Computed values

## tetragonal Mn2FeNi (P4/mmm), +1.5% biaxial strain in the (100) plane, other dimensions held
PBEsol results
remark: doubtful
electronic density of states near the Fermi level (within about 0.2 eV): 1.438 states/eV per atom
⟨v_F⟩: 2.547 10⁵ m/s
strain energy: 9.091 meV atom⁻¹
avg. in-plane stress (+ = tension): 9.249 GPa

## B2 TiRu (Pm-3m), +2% uniaxial strain along [001]
PBE results
electronic density of states near the Fermi level (within about 0.2 eV): 0.276 states/eV per atom
⟨v_F⟩: 6.221 10⁵ m/s
strain energy: 5.348 meV atom⁻¹
σ (uniaxial, tension positive): 6.362 GPa

## HfNbCN (R3m), -3% uniaxial strain along [1-100]
TPSS results
electronic density of states near the Fermi level (within about 0.2 eV): 0.320 states/eV per atom
⟨v_F⟩: 6.713 10⁵ m/s

## rock-salt lanthanum monophosphide, +3% biaxial strain in the (001) plane, other dimensions held
PBEsol+SOC results
remark: doubtful
electronic density of states near the Fermi level (within about 0.2 eV): 0.096 states/eV per atom